Calculated properties

Within r2SCAN+rVV10 with HSE06 band edges, 1L-Bi₂Te₂Se/1L-antimonene (remark: unreliable, as it has next to no gap; this method failed a lab check: barrier for holes) is found to have a hole barrier from the lower sheet into the upper of 0.659 eV.

Within r2SCAN+rVV10 with HSE06 band edges, 1L-BiITe/1L-MoSe₂ (remark: this method failed a lab check: barrier for holes) is found to have a hole barrier from the lower sheet into the upper of 0.105 eV.